gaseous MoO2F2, name: difluorodioxomolybdenum
functional: binary-encounter-Bethe (BEB) theory on Hartree-Fock orbitals with an ωB97M-V threshold
remark: not checked against measurements; Hartree-Fock's electronic state may differ from DFT's
total electron-impact ionization cross section at 200 eV: 6.90 Å²
total electron-impact ionization cross section at 500 eV: 4.56 Å²
total electron-impact ionization cross section at 1000 eV: 2.90 Å²

gaseous BF3(OH2), name: aquatrifluoroboron
functional: binary-encounter-Bethe (BEB) theory on Hartree-Fock orbitals with an ωB97M-V threshold
remark: not checked against measurements; its ionization threshold is unsure
total electron-impact ionization cross section at 200 eV: 5.89 Å²
total electron-impact ionization cross section at 500 eV: 3.94 Å²
total electron-impact ionization cross section at 1000 eV: 2.52 Å²

gaseous TiF2(OH)2, name: difluorodihydroxotitanium
functional: binary-encounter-Bethe (BEB) theory on Hartree-Fock orbitals with an ωB97M-V threshold
remark: not checked against measurements; Hartree-Fock's electronic state may differ from DFT's
total electron-impact ionization cross section at 200 eV: 7.41 Å²
total electron-impact ionization cross section at 500 eV: 4.85 Å²
total electron-impact ionization cross section at 1000 eV: 3.08 Å²